DFT results

beta-Si3N4 [P63/m], P on Si's site, charge -3, P relaxed off the site, like an interstitial beside a vacancy
functional: HSE06
minimum principal value of the onsite force-constant tensor Φii of the phosphorus atom: 11.1 eV/Å²
on-site IFC of P (intermediate axis): 18.8 eV/Å²
on-site spring constant k_max of phosphorus in the direction of greatest stiffness: 28.7 eV/Å²